Calculated properties

LaRhPdGa2 (P4/nmm), (100) surface, 4.3 Å film
functional: r²SCAN
mean distance to the nearest neighbour: 2.496 Å
distance between the film's outermost nuclei: 3.160 Å
shortest distance between two atoms: 2.470 Å

AuCu2SiS4 (I-42m), (100) surface, 5.4 Å film
functional: r²SCAN
mean distance to the nearest neighbour: 2.165 Å
distance between the film's outermost nuclei: 5.298 Å
shortest distance between two atoms: 2.074 Å

BaAu2GaSi (P4/nmm), (100) surface, 6.8 Å film
functional: r²SCAN
mean distance to the nearest neighbour: 2.680 Å
distance between the film's outermost nuclei: 5.165 Å
shortest distance between two atoms: 2.428 Å

BaTiV2O8 (P-3m1), (10-10) surface, 9.5 Å film
functional: HSE
mean distance to the nearest neighbour: 1.742 Å
distance between the film's outermost nuclei: 8.282 Å
shortest distance between two atoms: 1.558 Å